DFT results

Within LDA on r2SCAN+rVV10 geometries, a freestanding ZrO$_2$ membrane with (110) faces and 8 cation layers, derived from the monoclinic P21/c polymorph (4 H$_2$O adsorbed on each surface per 39 Å² cell) (remark: not checked against measurements; some molecules are loosely bound and turn easily; sensitive to the arrangement of H) is found to have a magnitude of the difference between its faces' vacuum levels of 0.00 eV.